HSE run on β-silicon nitride, Pt substituting for Si, charge +1, spin 1/2, about Cs symmetry, nucleus: N with 3 Si at 1.71 to 1.73 Å, 4.39 Å from the atom with the most spin finished: ¹⁴N isotropic hyperfine coupling constant = 4.28 MHz, ¹⁴N dipolar HFCC A_dip (A∥ = A_iso + 2A_dip) = 1.52 MHz, e²Qq/h (¹⁴N) = -2.07 MHz, asymmetry parameter of the electric-field-gradient (EFG) tensor = 0.21, integrated spin magnetization in the atom's Voronoi volume = 0.027 electrons, integrated s spin density inside the atomic PAW sphere = 0.002 electrons